With BEEF-vdW, we obtain for C8H8OSe2 [P-1] (at 1 GPa) (remark: doubtful) an effective mass of electrons of 4.95 mₑ. With LDA, we obtain for TiSiO4 [I-4m2] (remark: doubtful) an effective mass of electrons of 1.02 mₑ.